Simulation summary

Crystal, System, Theory, Remark, Maximum total electron-impact ionization cross section [Å²], Electron energy at the peak of the ionisation cross section [eV]
gaseous GaF3(NCMe), name: (acetonitrile)trifluorogallium, binary-encounter-Bethe (BEB) theory on Hartree-Fock orbitals with an ωB97M-V threshold, not checked against measurements; its ionization threshold is unsure, 10.8, 105
gaseous ZnCl(NH2), name: amidochlorozinc, binary-encounter-Bethe (BEB) theory on Hartree-Fock orbitals with an ωB97M-V threshold, not checked against measurements, 8.42, 78
gaseous RuCpH, name: (cyclopentadienyl)hydridoruthenium, binary-encounter-Bethe (BEB) theory on Hartree-Fock orbitals with an ωB97M-V threshold, not checked against measurements; Hartree-Fock's electronic state may differ from DFT's, 17.0, 74
gaseous Fe(C4H6)(CO)2, name: (butadiene)dicarbonyliron, binary-encounter-Bethe (BEB) theory on Hartree-Fock orbitals with an ωB97M-V threshold, not checked against measurements; Hartree-Fock's electronic state may differ from DFT's; a ground state's spin is unsure, 16.7, 88
gaseous WO2Cl, name: chlorodioxotungsten, binary-encounter-Bethe (BEB) theory on Hartree-Fock orbitals with an ωB97M-V threshold, not checked against measurements; Hartree-Fock's electronic state may differ from DFT's, 9.06, 87
gaseous SnCl3(NH2), name: amidotrichlorotin, binary-encounter-Bethe (BEB) theory on Hartree-Fock orbitals with an ωB97M-V threshold, not checked against measurements, 14.4, 72
gaseous GaMe3(NCMe), name: (acetonitrile)trimethylgallium, binary-encounter-Bethe (BEB) theory on Hartree-Fock orbitals with an ωB97M-V threshold, not checked against measurements, 18.9, 74
gaseous RhCp(C2H4)2, name: (cyclopentadienyl)bis(ethylene)rhodium, binary-encounter-Bethe (BEB) theory on Hartree-Fock orbitals with an ωB97M-V threshold, not checked against measurements; Hartree-Fock's electronic state may differ from DFT's, 26.7, 75
gaseous Mo(C4H6)(CO)2, name: (butadiene)dicarbonylmolybdenum, binary-encounter-Bethe (BEB) theory on Hartree-Fock orbitals with an ωB97M-V threshold, not checked against measurements; Hartree-Fock's electronic state may differ from DFT's, 20.5, 77
gaseous HfCl(OH)3, name: chlorotrihydroxohafnium, binary-encounter-Bethe (BEB) theory on Hartree-Fock orbitals with an ωB97M-V threshold, not checked against measurements; Hartree-Fock's electronic state may differ from DFT's, 12.1, 84
gaseous Nb(SH)4, name: tetrakis(sulfanyl)niobium, binary-encounter-Bethe (BEB) theory on Hartree-Fock orbitals with an ωB97M-V threshold, not checked against measurements; Hartree-Fock's electronic state may differ from DFT's, 19.8, 64
gaseous Al(CH2SiMe3)Cl2, name: dichloro(trimethylsilylmethyl)aluminium, binary-encounter-Bethe (BEB) theory on Hartree-Fock orbitals with an ωB97M-V threshold, not checked against measurements, 22.7, 70